Within r2SCAN, an O atom (bonded to 3 In; to 3 In and 1 Zn without the defect; 2.60 Å from the defect) at an O vacancy (charge +2; the missing O was bonded to 4 In; nearest metals In at 2.1 Å, In at 2.3 Å, In at 2.6 Å, In at 2.7 Å and Zn at 3.0 Å) in amorphous In-Zn-O with In:Zn = 1:1 (remark: such values missed their lab check; a learned potential made the glass; includes a lasting rearrangement of the glass) is found to have a C_Q(¹⁷O) of 3.17 MHz and a η$_{Q}$ of 0.82.

Within HSE06 on r2SCAN geometries, an O atom (bonded to 4 Ga at 1.96 to 2.28 Å) in amorphous Ga2O3 (defect-free, quenched sample 1) (remark: such values missed their lab check; a learned potential made the glass) is found to have a C_Q(¹⁷O) of 2.59 MHz.

Within HSE06 on r2SCAN geometries, an O atom (bonded to 2 Ga and 2 Zn; 2.97 Å from the defect) at an O vacancy (charge +2; the missing O was bonded to 2 In and 2 Zn; nearest metals Zn at 2.1 Å, In at 2.3 Å, In at 2.4 Å, Zn at 2.6 Å and Ga at 3.2 Å) in amorphous InGaZnO$_{4}$ (remark: such values missed their lab check; a learned potential made the glass) is found to have a C_Q(¹⁷O) of 2.74 MHz.

An O atom (bonded to 2 In, 1 Ga and 1 Zn; 2.63 Å from the defect) at an O vacancy holding one H (charge -1; as H on metal; the missing O was bonded to 3 In; nearest metals In at 1.9 Å, In at 2.2 Å, In at 2.4 Å, In at 2.5 Å and Ga at 3.6 Å) in amorphous In-Ga-Zn-O (In:Ga:Zn = 5:1:6) was studied in HSE06 on r2SCAN geometries (remark: such values missed their lab check; a learned potential made the glass; it may ionize in a larger cell; metals trap two of the electrons, and in HSE06 such forms are almost never as stable as charge +1; includes a lasting rearrangement of the glass), where its C_Q(¹⁷O) equals 1.84 MHz.

An O atom (bonded to 4 In; 3.15 Å from the defect) at an O vacancy (charge +2; the missing O was bonded to 4 In and 1 Ga; nearest metals Ga at 2.2 Å, In at 2.2 Å, In at 2.4 Å, In at 2.5 Å and In at 2.6 Å) in amorphous In-Ga-O with In:Ga = 3:1 was studied in LAK on r2SCAN geometries (remark: such values missed their lab check; a learned potential made the glass; includes a lasting rearrangement of the glass), where its C_Q(¹⁷O) equals 1.90 MHz.

An O atom (bonded to 1 In, 1 Ga and 1 Zn at 1.84 to 2.05 Å) in amorphous In-Ga-Zn-O (In:Ga:Zn = 2:1:1) (quenched structure 3, no defects) was studied in LAK on r2SCAN geometries (remark: such values missed their lab check; a learned potential made the glass), where its C_Q(¹⁷O) equals 4.15 MHz.

An O atom (bonded to 4 In; to 5 In without the defect; 3.59 Å from the defect) at an O vacancy (charge +2; the missing O was bonded to 3 In and 1 Zn; nearest metals Zn at 2.5 Å, In at 2.6 Å, In at 2.7 Å, In at 2.7 Å and In at 3.0 Å) in amorphous In-Zn-O with In:Zn = 5:1 was studied in HSE06 on r2SCAN geometries (remark: such values missed their lab check; a learned potential made the glass), where its C_Q(¹⁷O) equals -1.93 MHz.

An O atom (bonded to 1 In and 3 Zn; 3.45 Å from the defect) at interstitial H (charge +1; as a hydroxyl; nearest metals Zn at 2.4 Å, Zn at 2.5 Å, Zn at 2.6 Å, Zn at 2.6 Å and Zn at 2.7 Å) in amorphous In-Zn-O with In:Zn = 1:5 was studied in r2SCAN (remark: such values missed their lab check; a learned potential made the glass; includes a lasting rearrangement of the glass), where its C_Q(¹⁷O) equals 2.09 MHz and its η$_{Q}$ equals 0.81.

An O atom (bonded to 1 In, 1 Ga and 2 Zn; 2.88 Å from the defect) at interstitial H (charge -1; as H on metal; nearest metals Ga at 1.8 Å, Zn at 1.9 Å, In at 2.0 Å, Ga at 3.3 Å and Zn at 3.7 Å) in amorphous In-Ga-Zn-O (In:Ga:Zn = 2:2:1) was studied in HSE06 on r2SCAN geometries (remark: such values missed their lab check; a learned potential made the glass; usually not the lowest form at this charge), where its C_Q(¹⁷O) equals -3.72 MHz.

Within r2SCAN, an O atom (bonded to 1 In and 2 Ga; 3.51 Å from the defect) at an O vacancy (charge 0; the missing O was bonded to 3 In and 1 Ga; nearest metals Ga at 1.8 Å, In at 1.8 Å, In at 2.2 Å, In at 2.5 Å and Ga at 3.3 Å) in amorphous In-Ga oxide (In:Ga = 1:1) (remark: such values missed their lab check; a learned potential made the glass) is found to have a C_Q(¹⁷O) of 5.62 MHz and a η$_{Q}$ of 0.05.

Within r2SCAN with semicore states, an O atom (bonded to 2 In and 1 Ga at 2.03 to 2.16 Å) in amorphous In-Ga-Zn-O (In:Ga:Zn = 4:2:3) (quenched structure 2, no defects) (remark: such values missed their lab check; a learned potential made the glass) is found to have a C_Q(¹⁷O) of 4.20 MHz.

An O atom (bonded to 1 In and 3 Zn; 3.30 Å from the defect) at interstitial H (charge -1; as a hydroxyl; nearest metals Zn at 2.4 Å, Zn at 2.4 Å, In at 2.5 Å, In at 2.6 Å and Zn at 3.4 Å) in amorphous In-Zn-O with In:Zn = 1:3 was studied in HSE06 on r2SCAN geometries (remark: such values missed their lab check; a learned potential made the glass; it may ionize in a larger cell; metals trap two of the electrons, and in HSE06 such forms are almost never as stable as charge +1; the sign means little, as η is near 1), where its C_Q(¹⁷O) equals -1.74 MHz.

An O atom (bonded to 3 Ga; 2.63 Å from the defect) at interstitial H (charge -1; as H on metal; nearest metals Ga at 1.6 Å, Ga at 2.2 Å, Ga at 3.2 Å, Ga at 3.3 Å and In at 3.4 Å) in amorphous In-Ga-Zn-O (In:Ga:Zn = 1:4:1) was studied in r2SCAN (remark: such values missed their lab check; a learned potential made the glass; usually not the lowest form at this charge; includes a lasting rearrangement of the glass), where its C_Q(¹⁷O) equals 4.68 MHz and its η$_{Q}$ equals 0.18.

Within r2SCAN, an O atom (bonded to 1 In and 2 Zn; 3.36 Å from the defect) at an O vacancy (charge 0; the missing O was bonded to 1 In, 1 Ga and 1 Zn; nearest metals In at 1.1 Å, Zn at 1.8 Å, Ga at 2.9 Å, Zn at 3.1 Å and Zn at 3.3 Å) in amorphous In-Ga-Zn-O (In:Ga:Zn = 1:1:4) (remark: such values missed their lab check; a learned potential made the glass) is found to have a C_Q(¹⁷O) of 4.00 MHz and a η$_{Q}$ of 0.18.

An O atom (of a hydroxyl; neighbours Ga at 1.89 Å (which has 4 O), Zn at 2.10 Å (4 O); H at 0.970 Å; 0.97 Å from the defect) at interstitial H (charge +1; as a hydroxyl; nearest metals Ga at 2.3 Å, Zn at 2.4 Å, Ga at 3.3 Å, Zn at 3.3 Å and Zn at 3.4 Å) in amorphous In-Ga-Zn-O (In:Ga:Zn = 1:3:2) was studied in LAK on r2SCAN geometries (remark: such values missed their lab check; a learned potential made the glass; the sign means little, as η is near 1), where its C_Q(¹⁷O) equals -6.96 MHz and its η$_{Q}$ equals 0.94.

An O atom (bonded to 1 In and 2 Ga; 2.95 Å from the defect) at interstitial H (charge -1; as a hydroxyl; nearest metals Ga at 2.5 Å, Ga at 2.5 Å, Ga at 2.7 Å, Ga at 3.0 Å and Ga at 3.1 Å) in amorphous In-Ga-O with In:Ga = 1:5 was studied in LAK on r2SCAN geometries (remark: such values missed their lab check; a learned potential made the glass; metals trap two of the electrons, and in HSE06 such forms are almost never as stable as charge +1; includes a lasting rearrangement of the glass), where its C_Q(¹⁷O) equals 4.60 MHz.

An O atom (neighbours Ga at 1.83 Å (which has 4 O), Ga at 1.85 Å (4 O), Zn at 1.99 Å (5 O); 2.86 Å from the defect) at an O vacancy holding one H (charge +1; as H on metal; the missing O was bonded to 1 In, 2 Ga and 1 Zn; nearest metals Zn at 1.9 Å, In at 2.0 Å, Ga at 2.4 Å, Ga at 2.9 Å and Ga at 3.2 Å) in amorphous In-Ga-Zn-O (In:Ga:Zn = 1:2:1) was studied in LAK on r2SCAN geometries (remark: such values missed their lab check; a learned potential made the glass; includes a lasting rearrangement of the glass), where its C_Q(¹⁷O) equals 5.31 MHz and its η$_{Q}$ equals 0.26.

An O atom (bonded to 1 Ga and 2 Zn at 1.76 to 1.97 Å) in amorphous Ga-Zn-O with Ga:Zn = 1:1 (quenched structure 2, no defects) was studied in LAK on r2SCAN geometries (remark: such values missed their lab check; a learned potential made the glass), where its C_Q(¹⁷O) equals 3.95 MHz.